DFT results

CrMn₂Ni in Fm3̄m, cubic by LDA (remark: doubtful) → density of states within about 0.2 eV of the Fermi level 1.328 states/eV per atom, mean Fermi velocity 1.845 10⁵ m/s, spin polarisation near the Fermi level -48.42 %, largest spin moment on one atom 1.874 μB
CsCl-type FeSi, -2% biaxial strain in the (111) plane by GGA-PBEsol → density of states within about 0.2 eV of the Fermi level 0.331 states/eV per atom, mean Fermi velocity 1.662 10⁵ m/s, energy relative to the unstrained cell 10.53 meV/atom, mean in-plane stress, positive in tension -8.829 GPa
Au₃SbSeTe₃ in R3m, rhombohedral by r²SCAN+D3(BJ) → density of states within about 0.2 eV of the Fermi level 0.534 states/eV per atom
FeCo₃Mn₄ in Im3̄m, cubic by r²SCAN (remark: doubtful) → density of states within about 0.2 eV of the Fermi level 0.562 states/eV per atom, spin polarisation near the Fermi level 77.86 %, largest spin moment on one atom 3.255 μB
Ti₆O in P3̄1m, trigonal by GGA-PBEsol → density of states within about 0.2 eV of the Fermi level 0.750 states/eV per atom
Hf₂ScN in P6₃/mmc, hexagonal, +2.4% uniaxial strain along [11-20] by HSE → density of states within about 0.2 eV of the Fermi level 0.507 states/eV per atom, energy relative to the unstrained cell 7.249 meV/atom, uniaxial stress, positive in tension 5.483 GPa
VCoGe in P6₃/mmc, hexagonal, -0.8% biaxial strain in the (0001) plane by AM05 (remark: doubtful: the average over energy may be far from the value at the Fermi level itself, and can even change the other way) → density of states within about 0.2 eV of the Fermi level 1.048 states/eV per atom
MoNbAl₂ in P4/mmm, tetragonal by GGA-PBEsol → density of states within about 0.2 eV of the Fermi level 0.672 states/eV per atom, mean Fermi velocity 5.296 10⁵ m/s
TaNbCSe₂ in C2/m, monoclinic by HSE06+D3(BJ) → density of states within about 0.2 eV of the Fermi level 0.145 states/eV per atom
ordered Tl₂S₀.₅Se₀.₅ in C2/m, monoclinic by LDA (VWN) → density of states within about 0.2 eV of the Fermi level 0.059 states/eV per atom
Ti3RhNi2 in P4/mmm by AM05 → density of states within about 0.2 eV of the Fermi level 1.263 states/eV per atom
GaAg3 in Pm-3m by OFR2 → density of states within about 0.2 eV of the Fermi level 0.308 states/eV per atom
PtPd₆Ag in Fm3̄m, cubic, on the lattice of PtPd6Cu by WC → density of states within about 0.2 eV of the Fermi level 1.440 states/eV per atom
Si4GeSn3 in R3m, -2% biaxial strain in the (0001) plane by GGA-PBEsol → density of states within about 0.2 eV of the Fermi level 0.234 states/eV per atom, energy relative to the unstrained cell 7.727 meV/atom, mean in-plane stress, positive in tension -2.251 GPa
Sc₂TiRh₃ in P4/mmm, tetragonal by r²SCAN → density of states within about 0.2 eV of the Fermi level 0.676 states/eV per atom, Drude plasma energy (mean over directions) 4.426 eV, Drude plasma energy (in the basal plane) 3.906 eV, Drude plasma energy (along c) 5.316 eV, resistivity times mean free path, ρλ (mean over directions) 10.99 10⁻¹⁶ Ω m², resistivity times mean free path, ρλ (in the basal plane) 13.10 10⁻¹⁶ Ω m²
LaYPd4Al2 in P-6m2 by GGA-PBEsol → density of states within about 0.2 eV of the Fermi level 0.520 states/eV per atom, shear modulus (Hill average) 37.88 GPa, Young's modulus (Hill average) 101.3 GPa, elastic constant C11 176.6 GPa, elastic constant C12 91.86 GPa, elastic constant C13 69.83 GPa
La2SrIn in P4/mmm by r²SCAN (remark: doubtful) → density of states within about 0.2 eV of the Fermi level 1.396 states/eV per atom
Sr₃MgAg₂ in P4/mmm, tetragonal by HSE → density of states within about 0.2 eV of the Fermi level 0.786 states/eV per atom
Ti₃Al₅ in Pmmm, orthorhombic by AM05 → density of states within about 0.2 eV of the Fermi level 0.605 states/eV per atom
La₂PdIrGa₄ in Amm2, orthorhombic by vdW-DF-cx → density of states within about 0.2 eV of the Fermi level 0.631 states/eV per atom
HfW2MoSi4 in Pm by GGA-PBEsol → density of states within about 0.2 eV of the Fermi level 0.448 states/eV per atom, shear modulus (Hill average) 108.7 GPa, Young's modulus (Hill average) 278.9 GPa, Poisson's ratio (Hill average) 0.282, longitudinal speed of sound in a polycrystal 5.786 km/s, transverse speed of sound in a polycrystal 3.186 km/s
Cu₄SSeTe₂ in P3m1, trigonal, +3% biaxial strain in the (10-10) plane by r²SCAN → density of states within about 0.2 eV of the Fermi level 0.732 states/eV per atom, energy relative to the unstrained cell 7.904 meV/atom, mean in-plane stress, positive in tension 1.940 GPa
BaLaAuO₄ in I4mm, tetragonal, on the lattice of BaLaCuO4 by r²SCAN+D4 → density of states within about 0.2 eV of the Fermi level 0.295 states/eV per atom
Pd₂AgSn₂ in P3̄m1, trigonal by BEEF-vdW → density of states within about 0.2 eV of the Fermi level 0.300 states/eV per atom